DFT results

one N atom on free-standing pristine monolayer 1H-WS2 by r2SCAN+rVV10 (remark: not checked against measurements) => further energy gain over its best ordinary site (at a site where it displaces an atom of the sheet, at coarser settings) 1.63 eV
isolated N atom on a suspended pristine bilayer of hexagonal SiO2 by r2SCAN+rVV10 (remark: not checked against measurements) => further energy gain over its best ordinary site (at a site where it displaces an atom of the sheet, at coarser settings) 0.26 eV